Simulation summary

Q: What does TASK give for mercury-site molybdenum in cinnabar (HgS) (P3221, trigonal) (1-in-12 replacement) (remark: doubtful: the moment doesn't fit the electron count, so bands are partly filled on this k-mesh)?
A: The net spin magnetization integrated over the cell is 2.223 μ_B and the largest on-site spin moment is 2.228 μ_B.

Task: estimate the PBEsol+SOC result for silicon-site arsenic in hexagonal Co3Si (P63/mmc, hexagonal) (1-in-6 replacement).
Answer: DOS within ~0.4 eV of E_F 1.361 states/eV per atom

Task: estimate the r2SCAN+rVV10 result for rhombohedral Lu6TeO12 (R-3, rhombohedral) (remark: doubtful: it includes the strain energy of another functional's geometry).
Answer: E_f -3.48 eV per atom

Task: estimate the AM05 result for a neutral niobium vacancy in tetragonal NbCo4Al5 (P4/mmm, tetragonal) (vs. pure elements, 40 atoms/cell) (remark: doubtful: it includes the strain energy of another functional's geometry).
Answer: formation energy E_f 2.02 eV